- bare Co(0001) surface, surface Co atom (bonded to 9 Co, and to C and O of the adsorbate; level with the adsorbate-free surface's top heavy atom; one of 3 alike) beside intact adsorbed tricarbonyl(1,3-cyclohexadiene)ruthenium, coverage 1.19 per nm²: r2SCAN+rVV10 shortest bond length Co-Co 2.42 Å, longest bond length Co-Co 2.54 Å, bond length Co-C (to the adsorbate) 2.10 Å, bond length Co-O (to the adsorbate) 2.16 Å